Calculations on neutral O in an interstitial position in Mg-Au-Sn compound Mg4AuSn [R-3m] (24-atom supercell) with r2SCAN yield a maximum host-atom displacement of 0.582 Å.